harmonic transition-state theory on rev-vdW-DF2 predicts that the reaction CH2C(C)CH2* → CH2C(C)CH* + H* on Ru(10-11) (remark: this method missed its lab check on barriers) has a base-10 logarithm of the forward reaction rate constant in s⁻¹ at 200 °C of 8.4, a base-10 logarithm of the forward reaction rate constant in s⁻¹ at 300 °C of 9.2, a base-10 logarithm of the forward reaction rate constant in s⁻¹ at 400 °C of 9.7 and a log10 of the reverse reaction rate per site in s⁻¹ at unit coverages and 300 °C of 6.9.